DFT results

tetragonal InScYN3 (I4mm, no. 107) by PBEsol -> hole effective mass (harmonic mean over directions) 0.360 mₑ, isotropic shear modulus μ (Hill approximation) 109.2 GPa, aggregate Young's modulus Y (VRH) 270.8 GPa, elastic tensor component C11 337.2 GPa, elastic tensor component C12 69.60 GPa
Sb2Se3, nanosheet, uniaxial strain εxx = +2%, x ∥ shortest lattice vector by PBEsol -> in-plane lateral strain -1.174 %
trigonal GaIn5P6 (P31m, no. 157) by PET-OMat-S (machine-learned potential) -> formation enthalpy -0.26 eV per atom
orthorhombic In3Ag5Sb4 (Pmm2, no. 25), +5.4% shear deformation between [001] and [010] by PBEsol -> theoretical band-gap energy 0.00 eV
tetragonal In2Te5 (I4/m, no. 87), ε_[001] = +1.5%, uniaxial by LDA -> strain energy per atom 1.241 meV/atom, σ_uniaxial (tensile > 0) 0.804 GPa
trigonal Pb5HfC3Ge3 (P3m1, no. 156) by PBEsol -> N(E) within ~0.4 eV of EF 0.475 states/eV per atom
tetragonal InScO3 (I4/mcm, no. 140) by SevenNet-l3i5 (machine-learned potential) -> formation enthalpy -1.96 eV per atom
trigonal Zn2HgS2Se (P3m1, no. 156) by PBE+D3(BJ) (remark: doubtful: it includes the strain energy of another functional's geometry) -> formation enthalpy -0.55 eV per atom